{"formula": "Mg2 P4 Si1 Sn1", "sg": "I-4, tetragonal", "xc": "r2SCAN+rVV10", "maximum acousto-optic figure of merit M2 for longitudinal waves [10⁻¹⁵ s³/kg]": 10.00, "largest Brillouin scattering figure of merit n⁷p²/ρv [10⁻⁹ m² s/kg]": 15.8, "mean refractive index change per unit pressure [10⁻³ per GPa]": -4.87, "maximum stress-optic constant C [per TPa]": 29.72}
{"formula": "Pt2 Se3 Tl1", "sg": "P-3m1, trigonal", "xc": "HSE", "lattice contribution to the a-axis thermal conductivity at 300 K (HSE06 + BTE) [W m-1 K-1]": 3.26, "κph,b (300 K, HSE06 BTE) [W m-1 K-1]": 3.26, "lattice thermal conductivity along the c axis at 300 K (BTE, HSE06) [W m-1 K-1]": 0.24, "phonon mean free path at 50% cumulative lattice thermal conductivity at 300 K (BTE, HSE06) [nm]": 22.0, "directionally averaged lattice thermal conductivity κL of the isotopically pure crystal at 300 K from the HSE06 phonon BTE [W m-1 K-1]": 2.37, "τ_4ph⁻¹/τ_tot⁻¹ for heat-carrying phonons at T = 300 K (HSE06, Boltzmann equation) [%]": 13.6}
{"formula": "SiSe", "sg": "Cmc21", "xc": "HSE", "minimum vertical separation between the two lowest conduction bands near the CBM (HSE06, up to 5 eV) [eV]": 1.14}
{"formula": "2H-MoS2", "sg": "P63/mmc, hexagonal", "xc": "r2SCAN+rVV10", "crystal density [g/cm3]": 4.90, "formation energy with respect to competing phases [meV atom⁻¹]": -258, "E_coh [eV/atom]": 5.04, "experiment": "density 4.9 g/cm³ (molybdenite), cohesive energy 5.18 eV per atom"}
{"formula": "Na4Cu3FeO8", "sg": "R-3m", "xc": "r2SCAN+U", "remark": "without scattering by spins", "lattice thermal conductivity along the a axis at 300 K from the Boltzmann transport equation with r2SCAN+U [W m-1 K-1]": 17.46, "b-axis lattice thermal conductivity κl at T = 300 K from Boltzmann transport theory at the r²SCAN+U level [W m-1 K-1]": 17.46, "lattice thermal conductivity along the c axis at 300 K (BTE, r2SCAN+U) [W m-1 K-1]": 9.57, "maximum directional κL at 300 K from the r2SCAN+U phonon Boltzmann transport equation [W m-1 K-1]": 17.46, "orientation-averaged κph at 300 K with all elements monoisotopic (Boltzmann transport, r2SCAN with a Hubbard U correction) [W m-1 K-1]": 14.96}
{"formula": "B1 Mg3 N3", "sg": "P63cm, hexagonal", "xc": "HSE", "calculated energy band gap [eV]": 2.55}
{"formula": "Mg2 N4 Si1 Sn1", "sg": "I-4, tetragonal", "xc": "r²SCAN", "bulk elastic modulus [GPa]": 158}
{"formula": "aluminate sodalite Cd4Al6O12Te", "xc": "HSE", "formation energy from the elements [eV/atom]": -2.43}
{"formula": "Ni1 O11 P4", "sg": "P21/c, monoclinic", "xc": "r2SCAN+U", "remark": "the magnetic order is undecided", "maximum local magnetic moment [μ_B]": 1.75, "saturation magnetization [T]": 0.11, "energy by which FM order is favored over the best competing order [meV per magnetic atom]": 0.0}
{"formula": "SrSi2", "sg": "P4332", "case": "temperature: 300", "xc": "Boltzmann equation in r2SCAN", "mean phonon Γ/ω at 300 K (r2SCAN BTE) [%]": 1.53, "relative coherence contribution to the lattice thermal conductivity at 300 K (BTE, r2SCAN) [%]": 4.57}
{"formula": "Mg2 Sb2 Sr1", "sg": "P-3m1, trigonal", "case": "temperature: 300, grain: 2", "xc": "Boltzmann equation in r2SCAN+rVV10", "directionally averaged lattice thermal conductivity κL at 300 K from the r2SCAN phonon BTE [W m-1 K-1]": 8.10, "κ_lat along the lowest-conductivity axis (T = 300 K, BTE, r²SCAN) [W m-1 K-1]": 7.78, "max/min LTC anisotropy at 300 K (DFT-r2SCAN + BTE)": 1.06, "mean phonon Γ/ω at 300 K (r2SCAN BTE) [%]": 0.89, "relative coherence contribution to the lattice thermal conductivity at 300 K (BTE, r2SCAN) [%]": 0.86, "direction-averaged κL (r2SCAN, phonon BTE, 300 K, grain size 2 nm) [W m-1 K-1]": 0.677}
{"formula": "(01-12)-oriented hexagonal perovskite Ba5Nb4O15 surface", "xc": "r²SCAN", "surface energy per unit area [J m⁻²]": 0.88}
{"formula": "C2 K1 N3", "sg": "P21/c, monoclinic", "xc": "r²SCAN", "crystal density [g/cm3]": 1.92, "formation energy with respect to competing phases [meV atom⁻¹]": -2, "E_coh [eV/atom]": 5.33}
{"formula": "P2 Sr1 Zn2", "sg": "P-3m1, trigonal", "xc": "G₀W₀@r2SCAN, with spin-orbit coupling where it matters, at 300 K", "p-type DOS effective mass md* at the G₀W₀ level [mₑ]": 0.51}
{"formula": "SrAgO2", "sg": "C2/m", "xc": "HSE", "high-frequency relative permittivity": 5.84, "frequency of the lowest Γ-point optical mode [1/cm]": 71, "highest Γ-point phonon frequency including LO–TO splitting [1/cm]": 602}
{"formula": "Cr1 Mg2 S8 Y3", "sg": "R-3m, rhombohedral", "xc": "HSE", "calculated energy band gap [eV]": 2.30}